Q: What does HSE06 give for a neutral Ge vacancy (V$_\text{Ge}$) (site 1 of 2) in tetragonal YIr$_{4}$Ge$_{6}$ [I$\bar{4}$2m] (33-atom supercell, elemental reference states) (remark: doubtful: it includes the strain energy of another functional's geometry)?
A: The formation energy is 0.8 eV.

Task: estimate the r2SCAN result for a neutral K interstitial in K3Ag3Sb2 [R-3m] (32-atom cell, from the pure elements).
Answer: formation energy 1.0 eV

Task: estimate the r2SCAN result for a neutral Ge-on-Si antisite (Ge$_\text{Si}$) in tetragonal SnGeSi$_{2}$O$_{8}$ [P$\bar{4}$] (24-atom supercell, elemental reference states).
Answer: formation energy 3.8 eV

Q: What does PET-OMAD-S (machine-learned potential) give for a neutral In vacancy (V$_\text{In}$) (12-fold site) in trigonal Y$_{3}$PdIn$_{5}$ [P31m] (27-atom supercell, elemental reference states)?
A: The formation energy is 1.7 eV.

Task: estimate the LDA result for a neutral Mo-on-Te antisite (site 1 of 3) in Mo4SSe4Te3 [Cm] (24-atom cell, from the pure elements) (remark: doubtful: it includes the strain energy of another functional's geometry).
Answer: formation energy 4.5 eV

Q: What does MACE-MPA-0 (machine-learned potential) give for a neutral Ru vacancy (site 2 of 5) in CrRu5 [Cm] (36-atom cell, Cr-rich)?
A: The formation energy is 2.5 eV.

Q: What does MACE-MPA-0 (machine-learned potential) give for a neutral In vacancy (8-fold site) in Y3ScIn4 [P4/mmm] (32-atom cell, from the pure elements)?
A: The formation energy is 1.5 eV.

Q: What does HSE06 give for a neutral C-on-N antisite (C$_\text{N}$) in hexagonal NbMoCN [P$\bar{6}$m2] (32-atom supercell, elemental reference states) (remark: doubtful: it includes the strain energy of another functional's geometry)?
A: The formation energy is 1.4 eV.

Q: What does LDA give for a neutral Ga vacancy (V$_\text{Ga}$) in monoclinic MgZnGa [C2/m] (24-atom supercell, elemental reference states) (remark: doubtful: it includes the strain energy of another functional's geometry)?
A: The formation energy is 0.8 eV.

Task: estimate the LAK result for a neutral Zn vacancy (V$_\text{Zn}$) (next to 6 Al and 3 Mg) in trigonal MgZnAl [P31m] (27-atom supercell, elemental reference states) (remark: doubtful: it includes the strain energy of another functional's geometry).
Answer: formation energy 0.9 eV

Task: estimate the optB88-vdW result for a neutral Cd-on-Te antisite (Cd$_\text{Te}$) (next to 2 Cd and 2 Zn) in tetragonal Cd$_{4}$ZnSeTe$_{4}$ [I$\bar{4}$m2] (30-atom supercell, elemental reference states) (remark: doubtful: it includes the strain energy of another functional's geometry).
Answer: formation energy 2.7 eV

Task: estimate the PBEsol result for a neutral Te vacancy (V$_\text{Te}$) in rhombohedral La$_{2}$TeH$_{4}$ [R$\bar{3}$m] (49-atom supercell, elemental reference states).
Answer: formation energy 3.7 eV

Task: estimate the HSE06 result for a neutral O self-interstitial (O$_\text{i}$) in monoclinic HfTi$_{2}$O$_{6}$ [Cm] (36-atom supercell, elemental reference states).
Answer: formation energy 1.8 eV

Task: estimate the PBEsol result for a neutral Si vacancy (V$_\text{Si}$) in tetragonal Fe$_{3}$Co$_{4}$Si [I4/mmm] (32-atom supercell, elemental reference states) (remark: doubtful).
Answer: formation energy 3.1 eV

Q: What does PET-OMat-S (machine-learned potential) give for a neutral Ni-on-Ru antisite (Ni$_\text{Ru}$) (site 2 of 3) in triclinic Nb$_{2}$Ru$_{3}$Ni$_{3}$Al$_{4}$ [P1] (36-atom supercell, elemental reference states)?
A: The formation energy is 0.6 eV.

Q: What does rVV10 give for a neutral Te self-interstitial (Te$_\text{i}$) in monoclinic Sn$_{2}$BiSb$_{3}$Te$_{8}$ [Cm] (42-atom supercell, elemental reference states)?
A: The formation energy is 1.5 eV.

Task: estimate the LAK result for a neutral F vacancy (V$_\text{F}$) (4-fold site) in tetragonal Li$_{2}$BF$_{5}$ [I4$_{1}$/amd] (32-atom supercell, elemental reference states) (remark: doubtful: it includes the strain energy of another functional's geometry).
Answer: formation energy 7.4 eV

Q: What does SevenNet-l3i5 (machine-learned potential) give for neutral H in an interstitial position (H$_\text{i}$) in tetragonal Mg$_{3}$Pd$_{12}$Ag [P4/mmm] (32-atom supercell, elemental reference states)?
A: The formation energy is -0.1 eV.

Task: estimate the PET-MAD-S 1.6 (machine-learned potential) result for a neutral Cu vacancy (V$_\text{Cu}$) (next to 6 Cu and 6 Si) in rhombohedral Cu$_{3}$Si$_{2}$ [R$\bar{3}$m] (35-atom supercell, Si-rich conditions).
Answer: formation energy 0.6 eV

Task: estimate the SCAN+rVV10 result for a neutral Sr-on-Y antisite (Sr$_\text{Y}$) in tetragonal Sr$_{3}$Mg$_{4}$Y [P4/mmm] (32-atom supercell, elemental reference states) (remark: doubtful: it includes the strain energy of another functional's geometry).
Answer: formation energy 0.1 eV

Task: estimate the r2SCAN result for a neutral O vacancy (V$_\text{O}$) (site 5 of 5) in monoclinic Mg$_{2}$AsPO$_{7}$ [Cm] (55-atom supercell, elemental reference states).
Answer: formation energy 2.5 eV

Task: estimate the HSE06 result for a neutral La vacancy (V$_\text{La}$) in triclinic La$_{2}$ScFeO$_{6}$ [P$\bar{1}$] (30-atom supercell, elemental reference states) (remark: not the ground state; doubtful: it includes the strain energy of another functional's geometry).
Answer: formation energy 11.9 eV

Q: What does PET-MAD-S 1.6 (machine-learned potential) give for a neutral Ge vacancy (site 8 of 15) in Ge15Si [P1] (32-atom cell, Ge-rich)?
A: The formation energy is 2.5 eV.

Task: estimate the SevenNet-0 (machine-learned potential) result for a neutral Nb-on-W antisite (Nb$_\text{W}$) (site 1 of 2) in rhombohedral NbWS$_{4}$ [R3m] (36-atom supercell, elemental reference states) (remark: doubtful: it includes the strain energy of another functional's geometry).
Answer: formation energy -0.5 eV

Task: estimate the LDA result for a neutral Ge vacancy (site 3 of 4) in Sn7Ge4Si [P3m1] (36-atom cell, from the pure elements).
Answer: formation energy 1.8 eV

Q: What does PBEsol give for a neutral Pt-on-Rh antisite (Pt$_\text{Rh}$) in orthorhombic RhPt$_{2}$B [Pmmn] (32-atom supercell, elemental reference states)?
A: The formation energy is 0.1 eV.

Task: estimate the MACE-MPA-0 (machine-learned potential) result for a neutral Nb interstitial in ScAlNb2O8 [Cm] (36-atom cell, from the pure elements).
Answer: formation energy 2.0 eV

Q: What does WC give for a neutral Cu interstitial in InGaAsSb [P-4m2] (32-atom cell, from the pure elements) (remark: doubtful: it includes the strain energy of another functional's geometry)?
A: The formation energy is 1.2 eV.

Task: estimate the r²SCAN+D3(BJ)-ATM result for neutral O in an interstitial position (O$_\text{i}$) in monoclinic In$_{8}$Te$_{3}$Se$_{4}$S [Pm] (32-atom supercell, elemental reference states).
Answer: formation energy -1.9 eV

Task: estimate the PBEsol result for a neutral La-on-Rh antisite in LaRh2Cu4 [I4/mmm] (28-atom cell, from the pure elements).
Answer: formation energy 0.8 eV

Task: estimate the PET-MAD-S 1.6 (machine-learned potential) result for a neutral C vacancy (V$_\text{C}$) (site 2 of 3) in orthorhombic ordered Si$_{1.5}$Ge$_{0.5}$C [C222] (24-atom supercell, elemental reference states).
Answer: formation energy 0.9 eV

Q: What does PBEsol give for a neutral Ba vacancy in NaBa3IrO6 [R-3c] (44-atom cell, from the pure elements) (remark: doubtful: two programs disagree under PBEsol)?
A: The formation energy is 5.5 eV.